DFT results

r2SCAN meta-GGA gives off-center B on Mo's site in MoSi2 (moly disilicide) [I4/mmm, tetragonal] (remark: not checked against measurements; only metastable, as the same atoms are lower as a pair) a formation energy relative to the most stable B site in the extreme Si-rich limit, where a native defect has zero formation energy of 0.69 eV.